Compound & System & Functional & Remark & Lattice thermal conductivity (T = 300 K, boundary mean free path Λb = 20 nm) [W/(m K)] & Lattice thermal conductivity (T = 300 K, boundary mean free path Λb = 100 nm) [W/(m K)] & Lattice thermal conductivity (T = 300 K, boundary mean free path Λb = 1000 nm) [W/(m K)] \\
\hline
4H-carborundum & Ni_C, 4H polytype, C k site, charge state +2, off-site Ni resembling an interstitial-vacancy pair, free-carrier scattering neglected, defect concentration 1×10²⁰ cm⁻³, directionally averaged & PBEsol (partly with r2SCAN force constants) + T-matrix and Boltzmann transport & the same calculation in r2SCAN missed its lab check on dopants that give free carriers; the defect's scattering is probably a little low; from a small supercell, whose images affect the defect strongly & 21.7 & 39.9 & 60.7 \\